First-principles data

We ran r²SCAN on Crᵢ in Al₇BN₈ (space group No. 8) (an ordered alloy) (remark: a lower state may be missing) and found that its local moment on the Cr atom (charge +3, in its PAW sphere) is 2.48 μB, its local moment on the Cr atom (charge +1, in its PAW sphere) is 2.47 μB, its local moment on the Cr atom (charge 0, in its PAW sphere) is 1.84 μB, its local moment on the Cr atom (charge -1, in its PAW sphere) is 1.41 μB, its local moment on the Cr atom (charge -2, in its PAW sphere) is 2.20 μB and its local moment on the Cr atom (charge -3, in its PAW sphere) is 2.64 μB.

When the Se_{Si}–Pt_{Si} center in diamond cubic Si (space group No. 227) (charge +1, spin 1/2, about C1 symmetry, nucleus: Pt with 3 Si at 2.32 to 2.34 Å and 1 Se at 2.52 Å, part of the defect and with the most spin) is calculated with r²SCAN on HSE06 geometries (remark: transition-metal guests' couplings missed their lab check; sensitive to the k-mesh; rough, as it's sensitive to the k-mesh; the orbital term is left out, and may be large; in a test radical the isotropic part was over 25% off the all-electron value), the axial ¹⁹⁵Pt hyperfine coupling b (A∥ = a + 2b) is 276 MHz.